We ran HSE06 with spin–orbit coupling on the Ge-site As impurity in an a-Ti0.50(Si,Ge)0.50 film contacting Si0.5Ge0.5 (site 3 of sample 3, coordination shell of 5 Ti and 2 Ge) and found that its segregation energy from the bulk is -1.61 eV and its shift of the electron barrier is 0.148 eV.

We ran HSE06 with spin–orbit coupling on an amorphous Ti0.50Si0.50 contact on Si (wide sample 6) with Sb in place of the Si atom at site 22 in the film (adjacent to 5 Ti and 2 Si) and found that its segregation energy from the bulk is -0.61 eV and its shift of the electron barrier is -0.002 eV.

When B for Si in plane 2 (site 2, with 4 Si as neighbours) at a contact of amorphous Ti0.50Si0.50 on Si, sample 10 is calculated with HSE06 with spin–orbit coupling, the segregation energy from the bulk is -0.71 eV and the shift of the electron barrier is 0.409 eV.

We ran HSE06 with spin–orbit coupling on a-Ti0.50Si0.50/Si interface model 9 with Al_Si in plane 4 (site 4, 4 Si in the first shell) and found that its segregation energy from the bulk is -1.22 eV and its shift of the electron barrier is 0.660 eV.

When the boron dopant occupying germanium site 3, surrounded by 4 Ti and 3 Si, in the film of an a-Ti0.50(Si,Ge)0.50-on-Si0.5Ge0.5 contact (wide sample 3) is calculated with r2SCAN (our DFT code, unrelaxed, k points: 3), the segregation energy from the bulk is -0.97 eV and the shift of the electron barrier is 0.021 eV.

When S substituting for Ge in plane 4 (site 3, 1 Ge and 3 Si neighbors) at the a-Ti0.33(Si,Ge)0.67/Si0.5Ge0.5 interface, sample 4 is calculated with r2SCAN (our DFT code, on VASP's structure), the segregation energy from the bulk is -0.29 eV and the shift of the electron barrier is -0.463 eV.

When a substitutional phosphorus impurity at the amorphous-Ti0.50Si0.50-on-Si contact (sample 11, atomic plane 1, Si site 3, first shell of 6 Ti and 2 Si) is calculated with r2SCAN (VASP, relaxed), the segregation energy from the bulk is -1.01 eV, the shift of the electron barrier is -0.012 eV and the volume added by the dopant is 0.338 Å³.

When a substitutional gallium impurity at the amorphous-Ti0.50Si0.50-on-Si contact (sample 3, atomic plane 1, Si site 4, first shell of 4 Ti and 4 Si) is calculated with HSE06 with spin–orbit coupling, the segregation energy from the bulk is -1.41 eV and the shift of the electron barrier is 0.035 eV.

We ran r2SCAN (VASP, relaxed, k points: 3) on Si0.5Ge0.5 contacted by amorphous Ti0.50(Si,Ge)0.50 (wide sample 3) with the Si atom at site 3 of plane 5 (first neighbours: 1 Ge, 3 Si) replaced by P and found that its segregation energy from the bulk is -0.7 eV, its shift of the electron barrier is -0.398 eV and its volume added by the dopant is -0.258 Å³.

We ran r2SCAN (VASP, relaxed) on the As impurity occupying Si site 13 in the amorphous Ti0.50Si0.50 contact film on Si (sample 6, neighbouring atoms: 6 Ti and 2 Si) and found that its segregation energy from the bulk is -0.72 eV, its shift of the electron barrier is 0.013 eV and its volume added by the dopant is 1.34 Å³.

We ran HSE06 (VASP, unrelaxed) on substitutional Ga on Si site 2 (1 Ti, 2 Ge and 2 Si neighbors) in plane 2 of the amorphous Ti0.50(Si,Ge)0.50/Si0.5Ge0.5 interface (sample 2) and found that its segregation energy from the bulk is -0.99 eV and its shift of the electron barrier is 0.323 eV.

When the selenium dopant occupying germanium site 3, surrounded by 4 Ti and 3 Si, in the film of an a-Ti0.50(Si,Ge)0.50-on-Si0.5Ge0.5 contact (wide sample 3) is calculated with r2SCAN (VASP, unrelaxed), the segregation energy from the bulk is -1.49 eV and the shift of the electron barrier is -0.026 eV.